DFT results

Formula; System; Method; Remark; Result
clean RuO2(110) surface; ordered monolayer of the sulfonic acid C4H10O3S (R-SO3H → RSO3* + H*, R = butyl, H* on a surface anion), 3.4 molecules/nm², 2 per cell; r2SCAN+rVV10 on rev-vdW-DF2 geometries; "this kind of calculation missed its lab check; r2SCAN+rVV10's magnetism here may be an artefact; such changes were mostly too negative; without spin, though the layer may be magnetic"; change in work function after coating (Δφ) 0.17 eV
clean tantalum (110) surface; ordered monolayer of the amine C12H27N (R-NH2 → RNH2*, R = dodecyl), 5.21 molecules/nm², 2 per cell; optB88-vdW on rev-vdW-DF2 geometries; "this kind of calculation missed its lab check; such changes were mostly too negative; noisy by about 0.05 eV"; change in work function after coating (Δφ) -3.04 eV
bare monoclinic ZrO2(001) substrate; ordered monolayer of C6H6O (R-OH → RO* + H*, R = phenyl, H* on a surface anion), 2.48 molecules/nm², 2 per cell; rev-vdW-DF2; "this kind of calculation missed its lab check; such changes were mostly too negative; the surface may rebuild to a lower form"; change in work function after coating, taken as the vacuum-level step with band bending neglected -0.56 eV
clean rhodium (111) surface; ordered monolayer of the phosphonic acid C12H24F3O3P (R-PO(OH)2 → RPO3H* + ½ H2, R = 12,12,12-trifluorododecyl), 3.22 molecules/nm², 1 per cell; r2SCAN+rVV10 on rev-vdW-DF2 geometries; "this kind of calculation missed its lab check; such changes were mostly too negative"; change in work function after coating (Δφ) -0.76 eV
clean MgO(100) surface; ordered monolayer of the alcohol C4H10O (R-OH → RO* + H*, R = butyl, H* on a surface anion), 4.55 molecules/nm², 2 per cell; rev-vdW-DF2; "this kind of calculation missed its lab check; such changes were mostly too negative; protons moved, so the layer isn't quite the equation's product"; change in work function after coating, taken as the vacuum-level step with band bending neglected 0.04 eV
clean GaN(10-10) surface; ordered monolayer of the amine C6H7N (R-NH2 → RNH2*, R = phenyl), 4.06 molecules/nm², 2 per cell; optB88-vdW on rev-vdW-DF2 geometries; "this kind of calculation missed its lab check; such changes were mostly too negative; protons moved, so the layer isn't quite the equation's product"; change in work function after coating, taken as the vacuum-level step with band bending neglected -0.76 eV
bare wurtzite ZnO(10-10); ordered monolayer of the amine C18H39N (R-NH2 → RNH2*, R = octadecyl), 3.98 molecules per nm², 2 per cell; rev-vdW-DF2; "this kind of calculation missed its lab check; such changes were mostly too negative"; change in work function after coating, taken as the vacuum-level step with band bending neglected -2.45 eV
clean platinum (111) surface; ordered monolayer of the thiol C12H23F3S (R-SH → RS* + ½ H2, R = 12,12,12-trifluorododecyl), 3.75 molecules/nm², 1 per cell; optB88-vdW on rev-vdW-DF2 geometries; "this kind of calculation missed its lab check; such changes were mostly too negative; noisy by about 0.05 eV"; change in work function after coating (Δφ) -0.97 eV
clean nickel (111) surface; ordered monolayer of the thiol C8H18S (R-SH → RS* + ½ H2, R = octyl), 3.85 molecules/nm², 1 per cell; rev-vdW-DF2; "this kind of calculation missed its lab check; such changes were mostly too negative"; change in work function after coating (Δφ) -1.37 eV
clean β-Ga2O3 (010) surface; ordered monolayer of the phosphonic acid C12H27O3P (R-PO(OH)2 → RPO3H* + H*, R = dodecyl, H* on a surface anion), 4.37 molecules/nm², 3 per cell; optB88-vdW on rev-vdW-DF2 geometries; "this kind of calculation missed its lab check; such changes were mostly too negative; protons moved, so the layer isn't quite the equation's product"; change in work function after coating, taken as the vacuum-level step with band bending neglected -0.92 eV
bare tetragonal SrTiO3(001), TiO2-ended; ordered monolayer of the phosphonic acid C6H7O3P (R-PO(OH)2 → RPO3H* + H*, R = phenyl, H* on a surface anion), 2.2 molecules per nm², 2 per cell; rev-vdW-DF2; "this kind of calculation missed its lab check; such changes were mostly too negative"; change in work function after coating, taken as the vacuum-level step with band bending neglected -0.82 eV
clean copper (100) surface; ordered monolayer of the sulfonic acid C10H5F17O3S (R-SO3H → RSO3* + ½ H2, R = 1H,1H,2H,2H-perfluorodecyl), 2.25 molecules/nm², 1 per cell; optB88-vdW on rev-vdW-DF2 geometries; "this kind of calculation missed its lab check; such changes were mostly too negative; noisy by about 0.05 eV"; change in work function after coating (Δφ) -1.02 eV